Simulation summary

[r2SCAN] trigonal InAg2ScO4 (space group P-3m1): electron band mass = 0.40 m0